Computed values

r2SCAN run on ZrPt6Cu5 [Cmmm] finished: abs. cross section per particle volume (small sphere in water, 400–700 nm) = 13 μm²/μm³, abs. cross section per particle volume (small sphere in water, 700–1350 nm) = 4.7 μm²/μm³
r2SCAN run on InPtCa4 [C2/c] finished: abs. cross section per particle volume (small sphere in water, 400–700 nm) = 40 μm²/μm³, abs. cross section per particle volume (small sphere in water, 700–1350 nm) = 6.4 μm²/μm³
r2SCAN run on Y6P5Te [C2/m] finished: abs. cross section per particle volume (small sphere in water, 400–700 nm) = 10 μm²/μm³, abs. cross section per particle volume (small sphere in water, 700–1350 nm) = 4.3 μm²/μm³
r2SCAN run on Fe2LaGe2 [I4/mmm] finished: abs. cross section per particle volume (small sphere in water, 400–700 nm) = 16 μm²/μm³, abs. cross section per particle volume (small sphere in water, 700–1350 nm) = 6.1 μm²/μm³
r2SCAN run on PtMgLa [Pnma] finished: abs. cross section per particle volume (small sphere in water, 400–700 nm) = 24 μm²/μm³, abs. cross section per particle volume (small sphere in water, 700–1350 nm) = 5.7 μm²/μm³
r2SCAN+rVV10 run on FrPdTe [C2/m] finished: abs. cross section per particle volume (small sphere in water, 400–700 nm) = 8.6 μm²/μm³, abs. cross section per particle volume (small sphere in water, 700–1350 nm) = 11 μm²/μm³
r2SCAN run on Cu9Ni2La [I41/amd] finished: abs. cross section per particle volume (small sphere in water, 400–700 nm) = 17 μm²/μm³, abs. cross section per particle volume (small sphere in water, 700–1350 nm) = 4.8 μm²/μm³
r2SCAN run on Zr2Fe12P7 [P-6] finished: abs. cross section per particle volume (small sphere in water, 400–700 nm) = 11 μm²/μm³, abs. cross section per particle volume (small sphere in water, 700–1350 nm) = 3.5 μm²/μm³
r2SCAN run on In4Au3PdBa2 [P-4m2] finished: abs. cross section per particle volume (small sphere in water, 400–700 nm) = 28 μm²/μm³, abs. cross section per particle volume (small sphere in water, 700–1350 nm) = 4.7 μm²/μm³
r2SCAN run on Zn9Pt2Ba [I41/amd] finished: abs. cross section per particle volume (small sphere in water, 400–700 nm) = 17 μm²/μm³, abs. cross section per particle volume (small sphere in water, 700–1350 nm) = 4.0 μm²/μm³
r2SCAN run on Sc2PtAg [P4/mmm] finished: abs. cross section per particle volume (small sphere in water, 400–700 nm) = 30 μm²/μm³, abs. cross section per particle volume (small sphere in water, 700–1350 nm) = 7.6 μm²/μm³
r2SCAN run on Cu4Ca2As3P [P-4m2] finished: abs. cross section per particle volume (small sphere in water, 400–700 nm) = 16 μm²/μm³, abs. cross section per particle volume (small sphere in water, 700–1350 nm) = 8.1 μm²/μm³
r2SCAN run on Sc10Ge3Sb3 [P-62m] finished: abs. cross section per particle volume (small sphere in water, 400–700 nm) = 15 μm²/μm³, abs. cross section per particle volume (small sphere in water, 700–1350 nm) = 5.6 μm²/μm³
r2SCAN run on Sn12YCa3 [P4/mmm] finished: abs. cross section per particle volume (small sphere in water, 400–700 nm) = 10 μm²/μm³, abs. cross section per particle volume (small sphere in water, 700–1350 nm) = 1.9 μm²/μm³
r2SCAN run on Cu2La4N [I4/mmm] finished: abs. cross section per particle volume (small sphere in water, 400–700 nm) = 23 μm²/μm³, abs. cross section per particle volume (small sphere in water, 700–1350 nm) = 7.9 μm²/μm³
r2SCAN run on Cu4Y2Ge3Si [P-4m2] finished: abs. cross section per particle volume (small sphere in water, 400–700 nm) = 15 μm²/μm³, abs. cross section per particle volume (small sphere in water, 700–1350 nm) = 6.8 μm²/μm³
r2SCAN run on AlCuNi2 [Cmmm] finished: abs. cross section per particle volume (small sphere in water, 400–700 nm) = 21 μm²/μm³, abs. cross section per particle volume (small sphere in water, 700–1350 nm) = 4.6 μm²/μm³
r2SCAN run on Zn2Au2YLa2Si4 [Immm] finished: abs. cross section per particle volume (small sphere in water, 400–700 nm) = 14 μm²/μm³, abs. cross section per particle volume (small sphere in water, 700–1350 nm) = 6.6 μm²/μm³
r2SCAN run on D8m V5Si3 finished: abs. cross section per particle volume (small sphere in water, 400–700 nm) = 14 μm²/μm³, abs. cross section per particle volume (small sphere in water, 700–1350 nm) = 4.9 μm²/μm³
r2SCAN run on Cu5Y4Ca [P4/mmm] finished: abs. cross section per particle volume (small sphere in water, 400–700 nm) = 32 μm²/μm³, abs. cross section per particle volume (small sphere in water, 700–1350 nm) = 6.0 μm²/μm³
r2SCAN run on VNb2B4 [Immm] finished: abs. cross section per particle volume (small sphere in water, 400–700 nm) = 12 μm²/μm³, abs. cross section per particle volume (small sphere in water, 700–1350 nm) = 5.8 μm²/μm³
r2SCAN run on Zr6Ir7Ga16 [Fm-3m] finished: abs. cross section per particle volume (small sphere in water, 400–700 nm) = 13 μm²/μm³, abs. cross section per particle volume (small sphere in water, 700–1350 nm) = 5.9 μm²/μm³
r2SCAN run on HfZn2Al5 [C2/m] finished: abs. cross section per particle volume (small sphere in water, 400–700 nm) = 8.3 μm²/μm³, abs. cross section per particle volume (small sphere in water, 700–1350 nm) = 3.2 μm²/μm³
r2SCAN run on PdCo3 [P63/mmc] finished: abs. cross section per particle volume (small sphere in water, 400–700 nm) = 11 μm²/μm³, abs. cross section per particle volume (small sphere in water, 700–1350 nm) = 3.6 μm²/μm³